With RPBE//rev-vdW-DF2, we obtain for CH3NH2* → CH3NH* + H* on the Si-terminated tetragonal MoSi2(112) surface (remark: not checked against measurements) a reaction energy (each species adsorbed separately) of -0.50 eV.
Calculations on the reaction ZrI* + 3 F* → Zr vacancy + ZrF3I(g) at a top Zr atom (originally bonded to 6 F) on (100) face of β-ZrF4 (1.54 nm² supercell) with ωB97M-V//r2SCAN+rVV10 (remark: not checked against measurements) yield a desorption energy of the etch product of 3.42 eV.